First-principles data

V2MoO8 (#35), biaxially strained by -1% in the (010) plane / SOGGA / calculated direct band gap: 1.251 eV
NiAgF4 (#12), at the lattice parameters of PdAgF4 / r2SCAN / magnetic moment per atom: 0.2 μB/atom